Calculated properties

PBEsol on HSE06 geometries predicts that a Si dangling bond (backed by three Si, a centre of the Pb family) (charge 0; spin moment 1 μB; 0.8 Å into the Si from the interface; nearest its centre are Si at 0.0 Å, Si at 2.3 Å and Si at 2.3 Å) in a stack of nitrided SiO2 on Si(110) (remark: atoms' shifts narrowly missed their lab check; one small model of the interface) has an initial-state Si 2p XPS shift produced by the defect at a single atomic site 0.0 Å from its center of 0.15 eV, a mean initial-state Si 2p core-level shift (CLS) in binding energy due to the defect for 2 atoms at 2.3 Å from its centre of 0.03 eV, an initial-state Si 2p XPS shift produced by the defect at a single atomic site 2.4 Å from its center of 0.03 eV, an initial-state O 1s XPS shift produced by the defect at a single atomic site 3.1 Å from its center of 0.00 eV, an initial-state O 1s XPS shift produced by the defect at a single atomic site 3.4 Å from its center of 0.01 eV and an initial-state Si 2p XPS shift produced by the defect at a single atomic site 3.7 Å from its center of 0.02 eV.

PBEsol on HSE06 geometries predicts that a Si dangling bond (backed by two C and one N) (charge -1; 0.4 Å into the 4H-SiC from the interface; nearest its centre are Si at 0.0 Å, N at 1.9 Å and C at 2.1 Å) in a stack of nitrided SiO2 on the (11-20) face of 4H-SiC (remark: atoms' shifts narrowly missed their lab check; one small model of the interface) has a mean initial-state Si 2p core-level shift (CLS) in binding energy due to the defect for 2 atoms at 3.2 Å from its centre (higher in value of 2 inequivalent sets there) of -0.56 eV, a mean initial-state Si 2p core-level shift (CLS) in binding energy due to the defect for 2 atoms at 3.3 Å from its centre of -0.61 eV, an initial-state N 1s XPS shift produced by the defect at a single atomic site 3.4 Å from its center of -0.53 eV, an initial-state O 1s XPS shift produced by the defect at a single atomic site 3.4 Å from its center of -0.51 eV, an initial-state O 1s XPS shift produced by the defect at a single atomic site 3.5 Å from its center of -0.42 eV and an initial-state C 1s XPS shift produced by the defect at a single atomic site 3.6 Å from its center of -0.46 eV.

PBEsol on HSE06 geometries gives interstitial H (charge +1; 1.3 Å into the amorphous SiO2 from the Si/SiO2 interface at the channel's upper face; nearest its centre are H at 0.0 Å, Si at 1.5 Å and O at 2.5 Å) in a stack of film of HfO2 on SiO2-covered Si(001) (remark: atoms' shifts narrowly missed their lab check; one small model of the interface) an initial-state Si 2p XPS shift produced by the defect at a single atomic site 3.1 Å from its center of 0.23 eV, an initial-state O 1s core-level shift (CLS) in binding energy due to the defect for a single atom at 3.1 Å from its centre (lower in value of 2 inequivalent sites there) of 0.05 eV, a defect-induced chemical shift of the oxygen 1s binding energy (initial state, one atom, higher-valued of 2 environments at 3.1 Å from the defect centre) of 0.20 eV, an initial-state Si 2p core-level shift (CLS) in binding energy due to the defect for a single atom at 3.2 Å from its centre (lower in value of 2 inequivalent sites there) of 0.07 eV, a defect-induced chemical shift of the silicon 2p binding energy (initial state, one atom, higher-valued of 2 environments at 3.2 Å from the defect centre) of 0.33 eV and an initial-state O 1s core-level shift (CLS) in binding energy due to the defect for a single atom at 3.4 Å from its centre (lower in value of 2 inequivalent sites there) of 0.06 eV.